Simulation summary

compound; case; theory; remark; core-level Ga 2p3/2 binding energy (from the vacuum level of the adsorbate-free surface, calibrated to one measured line) [eV]
OH-terminated amorphous InGaZnO4 (6.9 OH nm⁻²); "surface Ga atom (bonded to 3 O, and to N of the adsorbate; 1.4 Å below the adsorbate-free surface's top heavy atom) beside the adsorbed product of the step O-H* + O-Zr(C5H5)(NMe2)2* → (O)2Zr(C5H5)(NMe2)* + HNMe2 (earlier: ZrCp(NMe2)3 binds at O-H and loses NMe2 as HNMe2), coverage 0.86 per nm²"; PBEsol ΔSCF on r²SCAN+rVV10 geometries; "its lab check passed, but had no case like this; one small patch, and a learned potential made the glass; the surface is metastable, as it has a lower form; its calibration, in a metal, may not carry over; the product may have lower forms"; 1122.45
hydroxylated β-Ga2O3(010), with 5.8 terminal OH and 5.8 bridging OH per nm²; "surface Ga atom (bonded to 5 O, and to O of the adsorbate; 1.8 Å below the adsorbate-free surface's top heavy atom) beside reacted acetylacetone (enol) (split into C5H7O2 (on Ga) and H (on O)), coverage 0.73 per nm²"; PBEsol ΔSCF on r²SCAN+rVV10 geometries; "its lab check passed, but had no case like this; its calibration, in a metal, may not carry over; other products may be lower"; 1122.13